Simulation summary

MoTeO6 in #148; r²SCAN; K/μ: 0.75; P-wave velocity V_P: 6.28 km/s; S-wave velocity V_S: 4.35 km/s; mean acoustic wave velocity: 4.73 km/s; θ_D: 614 K; minimum phonon thermal conductivity: 1.6 W/m-K